DFT results

Compound & System & Functional & Remark & Result \\
\hline
fluorine adatom on SiF-precovered ruthenium (0001) (7.9 × 10¹⁴ SiF per cm²) & 1.02 nm² of surface per periodic cell & rev-vdW-DF2 & the layer has a lower arrangement that the search missed; the search may have missed a lower arrangement of the layer & Bader charge on the adsorbate (net) -0.67 e; Δφ on adsorption 0.18 eV; highest harmonic vibrational frequency of the adsorbate 394 1/cm \\
tBuNHNH2 adsorbed on bare Cu(111) & not dissociated, surface concentration 1.14E14 cm-2 & r2SCAN+rVV10 & - & Bader charge on the adsorbate (net, positive for electron loss) 0.09 e; ΔΦ -1.83 eV \\
Zn(N(CH3)2) adsorbed on Mo(110) & - & rev-vdW-DF2 & - & Bader charge on the adsorbate (net) -0.36 e; adsorption-induced work function change at a coverage of one adsorbate per 1.12 nm² -0.57 eV; highest harmonic vibrational frequency of the adsorbate 2970 1/cm \\
adsorbed CH₂CNHC on Rh(111) & - & rev-vdW-DF2 & - & Bader charge on the adsorbate (net) -0.42 e; adsorption-induced work function change at a coverage of one adsorbate per 1.01 nm² -0.78 eV; highest harmonic vibrational frequency of the adsorbate 3322 1/cm \\
SiMe4 adsorbed on Si(100)-(2×1), with one H on each dimer atom & not dissociated, surface concentration 0.85E14 cm-2 & r2SCAN+rVV10 & - & Bader charge on the adsorbate (net, positive for electron loss) -0.01 e; vacuum energy level shift on adsorption -0.05 eV \\
Ti(CH3CH(CH3)O) adsorbed on Si-terminated C54-TiSi2(111) & - & rev-vdW-DF2 & - & Bader charge on the adsorbate (net) 0.89 e; adsorption-induced work function change at a coverage of one adsorbate per 1.36 nm² -0.43 eV; highest harmonic vibrational frequency of the adsorbate 3023 1/cm \\
EtOH adsorbed on aminated monoclinic HfO2(001), with 3.8 bridging NH2 and 3.8 bridging OH per nm² & not dissociated, surface concentration 0.95E14 cm-2 & r2SCAN+rVV10 & the surface is metastable, as it has a lower form & Bader charge on the adsorbate (net, positive for electron loss) 0.01 e; vacuum energy level shift on adsorption -0.59 eV \\
BuNH2 adsorbed on amorphous SiO2 with 4.1 OH per nm² & not dissociated, surface concentration 0.69E14 cm-2 & r2SCAN+rVV10 & one small patch, and a learned potential made the glass; the surface is metastable, as it has a lower form & Bader charge on the adsorbate (net, positive for electron loss) 0.14 e; vacuum energy level shift on adsorption -0.08 eV \\
HF adsorbed on chlorinated α-Al2O3(0001), with 5.1 terminal Cl and 5.1 bridging OH per nm² & not dissociated, surface concentration 0.73E14 cm-2 & r2SCAN+rVV10 & - & Bader charge on the adsorbate (net, positive for electron loss) -0.04 e; vacuum energy level shift on adsorption -0.15 eV \\
adsorbed Co(PF₃)₂ on Co/Si-terminated CoSi₂(110) & - & rev-vdW-DF2 & - & Bader charge on the adsorbate (net) -0.41 e; adsorption-induced work function change at a coverage of one adsorbate per 1.21 nm² 0.44 eV; highest harmonic vibrational frequency of the adsorbate 849 1/cm \\
adsorbed cyclic CCHCHCHCH on the TiN(100) surface exposing both N and Ti & - & rev-vdW-DF2 & - & Bader charge on the adsorbate (net) -0.98 e; adsorption-induced work function change at a coverage of one adsorbate per 1.07 nm² 0.79 eV; highest harmonic vibrational frequency of the adsorbate 3104 1/cm \\
HfBr₄ on an otherwise clean W(110) surface & not dissociated, surface concentration 0.88E14 cm-2 & r2SCAN+rVV10 & at best metastable, as a reacted form is lower in r2SCAN+rVV10 & Bader charge on the adsorbate (net, positive for electron loss) -0.75 e; ΔΦ -0.54 eV \\